- ZnO (F-43m), (110) surface, 11.5 Å film: PW91 E_vac − E_VBM 6.07 eV; vs experimental value: ZnO (P63mc): ionisation energy = 7.82 eV (photoemission threshold)
- CuPt-ordered GaAlAs2 (R3m), (11-20) surface, 14.0 Å film: PW91 E_vac − E_VBM 5.04 eV
- AlN (F-43m), (110) surface, 10.8 Å film: DFT (PBE) E_vac − E_VBM 5.51 eV; vs experimental value: AlN (P63mc): ionisation energy = 9.5 eV (air-exposed epitaxial film, unchanged after sputter and anneal, synchrotron ARUPS)
- chalcopyrite magnesium silicon phosphide(110) surface (I4̄2d), 12.2 Å film: DFT-LDA E_vac − E_VBM 5.68 eV